Calculated properties

- Cu (111), bare, reaction [C4H9S]* + SiH3(NiPr2) → NiPr2* + [C4H9S]SiH3 (SiH3(NiPr2) = (diisopropylamino)silane) at a full inhibitor layer of butanethiol (bound by BuSH → C4H9S* + ½ H2; 6.1 per nm²), 1.48 nm² supercell: rev-vdW-DF2//r2SCAN+rVV10 (remark: not checked against measurements; a surface atom is drawn up, over an unknown barrier; an inhibitor lifts off the surface, over an unknown barrier; from a constrained structure, not a true saddle) apparent barrier (transition state vs. separated reactants) 3.04 eV, activation barrier relative to the adsorbed state 3.39 eV
- Rh thermal ALD on Rh(111) with Rh(acac)3 as precursor, O3 as first co-reactant and H2 as second co-reactant, doses: 10 Pa for 2 s then 100 Pa for 10 s then 100 Pa for 10 s, with 5 s purges, acac: acetylacetonate: a mean-field microkinetic model on rev-vdW-DF2 (worse than guessing on published processes) (remark: this model missed its lab check; the model has no sink for the precursor's carbon, so any that stays limits growth; self-limited growth) net Rh growth per cycle at 200 °C 0.81 atoms/nm², net Rh growth per cycle at 300 °C 0.73 atoms/nm², net Rh growth per cycle at 400 °C 0.58 atoms/nm²